| crystal | space group | method | result |
|---|---|---|---|
| SrIrIn6 | No. 51 | r2SCAN | EFG tensor eigenvalue Vzz for Ir -5.19 ×10²¹ V/m²; quadrupole asymmetry parameter for iridium 0.69 |
| Zr2Mn3Ir | No. 166 | r2SCAN | EFG tensor eigenvalue Vzz for Ir -7.17 ×10²¹ V/m²; quadrupole asymmetry parameter for iridium 0.58; unsigned quadrupole coupling constant (QCC) of Ir 141 MHz; highest pure quadrupole resonance frequency of iridium 74.6 MHz |
| TaIr3Ga2 | No. 123 | r2SCAN | EFG tensor eigenvalue Vzz for Ta 3.18 ×10²¹ V/m²; unsigned quadrupole coupling constant (QCC) of Ta 243 MHz; highest pure quadrupole resonance frequency of tantalum 52.2 MHz |
| Ti3Ir2Pt | No. 65 | r2SCAN | EFG tensor eigenvalue Vzz for Ir 7.27 ×10²¹ V/m²; quadrupole asymmetry parameter for iridium 0.02; unsigned quadrupole coupling constant (QCC) of Ir 143 MHz; highest pure quadrupole resonance frequency of iridium 71.7 MHz; EFG tensor eigenvalue Vzz for Pt 5.99 ×10²¹ V/m²; quadrupole asymmetry parameter for platinum 0.09 |
| Sr5Ir2Ga5 | No. 12 | r2SCAN | EFG tensor eigenvalue Vzz for Ir 14.6 ×10²¹ V/m²; quadrupole asymmetry parameter for iridium 0.48; unsigned quadrupole coupling constant (QCC) of Ir 288 MHz; highest pure quadrupole resonance frequency of iridium 149 MHz |
| SrPt2ZnSi2 | No. 164 | r2SCAN | EFG tensor eigenvalue Vzz for Pt 13.2 ×10²¹ V/m²; quadrupole asymmetry parameter for platinum 0.00 |
| NbPt2Cu | No. 123 | r2SCAN | EFG tensor eigenvalue Vzz for Nb -1.07 ×10²¹ V/m²; unsigned quadrupole coupling constant (QCC) of Nb 8.31 MHz; highest pure quadrupole resonance frequency of niobium 1.39 MHz; EFG tensor eigenvalue Vzz for Pt 4.61 ×10²¹ V/m²; quadrupole asymmetry parameter for platinum 0.00 |
| Y3Pd2PtIn3 | P-62m | r2SCAN | EFG tensor eigenvalue Vzz for Pt 11.6 ×10²¹ V/m²; quadrupole asymmetry parameter for platinum 0.00 |
| HfIr4Zn2Ga | No. 123 | r2SCAN | EFG tensor eigenvalue Vzz for Hf -1.38 ×10²¹ V/m²; unsigned quadrupole coupling constant (QCC) of Hf 113 MHz; highest pure quadrupole resonance frequency of hafnium 24.1 MHz; EFG tensor eigenvalue Vzz for Ir 3.25 ×10²¹ V/m²; quadrupole asymmetry parameter for iridium 0.29 |
| RhCu5Au2 | I4/mmm | r2SCAN | EFG tensor eigenvalue Vzz for Au 7.73 ×10²¹ V/m²; quadrupole asymmetry parameter for gold 0.00; unsigned quadrupole coupling constant (QCC) of Au 102 MHz; highest pure quadrupole resonance frequency of gold 51.1 MHz |
| Ac4RhIr2 | C2/m | r2SCAN | EFG tensor eigenvalue Vzz for Ir -16.8 ×10²¹ V/m²; quadrupole asymmetry parameter for iridium 0.07; unsigned quadrupole coupling constant (QCC) of Ir 332 MHz; highest pure quadrupole resonance frequency of iridium 166 MHz |
| Mg2Ir2PdZn5 | No. 127 | r2SCAN | EFG tensor eigenvalue Vzz for Ir -9.37 ×10²¹ V/m²; quadrupole asymmetry parameter for iridium 0.43 |